Computed values

Q: What does r2SCAN+U give for Fe5O6 in P21?
A: The B$_0$ is 165 GPa.